DFT results

With r2SCAN meta-GGA, we obtain for an O atom (bonded to 3 In and 1 Zn at 2.09 to 2.23 Å) in low-density non-crystalline InGaZnO4 (mass density 4.75 g/cm³) (non-defective cell, melt-quench realization 2) (remark: such values missed their lab check; a learned potential made the glass) a C_Q (e²qQ/h) of ¹⁷O of 3.10 MHz and an EFG asymmetry parameter η of 0.23.